Computed values

We ran PBE on rhombohedral Ge₃N₈Si₃ (space group R3) (uniaxial strain ε = +1.5% along [0001]) (remark: doubtful) and found that its reciprocal of the direction-averaged inverse hole effective mass is 1.335 m0.
We ran PBE+D3(BJ) on monoclinic Mo₄SSe₇ (space group Cm) (3 GPa) and found that its reciprocal of the direction-averaged inverse hole effective mass is 0.807 m0.